| compound | space group | case | theory | result |
|---|---|---|---|---|
| fcc nickel | - | (111) facet, 12.0 Å thick film | r2SCAN meta-GGA | density of states within about 0.2 eV of the Fermi energy 1.160 states/eV per atom; near-EF spin polarization -74.64 %; maximum local spin moment 0.799 Bohr magnetons |
| PdVS₂ | P6̄m2 | - | HSEsol | theoretical band-gap energy 0.00 eV |